Calculated properties

DD-PBE0 on r²SCAN geometries gives a single Au atom inserted into an amorphous SiCN:H network with 39 at.% H (net charge 0, mean of the cells) (remark: not checked against measurements; the glass is a bond-switching model; a lower path may be missing; charge or spin leaves the guest in some cells) a migration energy barrier to a distance of 10 Å, referenced to the lowest site of 1.36 eV.

DD-PBE0 on r²SCAN geometries predicts that an excess Ag atom in a SiC:H dielectric with 42% H (net charge +1, mean of the cells) (remark: not checked against measurements; the glass is a bond-switching model) has a migration energy barrier to a distance of 10 Å, referenced to the lowest site of 0.82 eV.

PBEsol on r²SCAN geometries gives an additional iridium atom in the amorphous SnO2 matrix (net charge -1, mean of the cells) (remark: not checked against measurements; a learned potential made the glass; a saddle is unconfirmed; a lower path may be missing; charge or spin leaves the guest in some cells) a migration energy barrier to a distance of 10 Å, referenced to the lowest site of 3.86 eV.

PBEsol on r²SCAN geometries predicts that an additional strontium atom in the amorphous AlN matrix (net charge +2, mean of the cells) (remark: not checked against measurements; a learned potential made the glass; a lower path may be missing) has a migration energy barrier to a distance of 10 Å, referenced to the lowest site of 4.30 eV.

DFT-r2SCAN predicts that an additional potassium atom in the amorphous TeO2 matrix (net charge +1, mean of the cells) (remark: not checked against measurements; a learned potential made the glass; a lower path may be missing) has a migration energy barrier to a distance of 10 Å, referenced to the lowest site of 1.82 eV.

DD-PBE0 on r²SCAN geometries gives an additional iridium atom in the amorphous ZrO2 matrix (net charge 0, mean of the cells) (remark: not checked against measurements; a learned potential made the glass; a lower path may be missing) a migration energy barrier to a distance of 10 Å, referenced to the lowest site of 2.63 eV.

PBEsol on r²SCAN geometries gives an extra Ni atom in ordinary-density amorphous SiO2 built by bond switching (net charge +1, mean of the cells) (remark: not checked against measurements; the glass is a bond-switching model) a migration energy barrier to a distance of 10 Å, referenced to the lowest site of 0.82 eV.

DD-PBE0 on r²SCAN geometries predicts that an additional aluminum atom in the amorphous Hf2Si2O5N2 matrix (net charge +1, mean of the cells) (remark: not checked against measurements; a learned potential made the glass; a lower path may be missing; charge or spin leaves the guest in some cells) has a migration energy barrier to a distance of 10 Å, referenced to the lowest site of 3.76 eV.

PBEsol on r²SCAN geometries predicts that an extra Ir atom in amorphous Ta3N5 (charge +1, mean over cells) (remark: not checked against measurements; a learned potential made the glass; a lower path may be missing) has a migration energy barrier to a distance of 10 Å, referenced to the lowest site of 2.49 eV.